{"formula": "MgInAlO₄", "sg": "R3m, no. 160", "case": "neutral vacant In site (Va_In), 28-atom simulation cell", "xc": "revPBE", "net spin moment of the cell [μB]": 3, "largest spin moment on one atom [μB]": 0.603}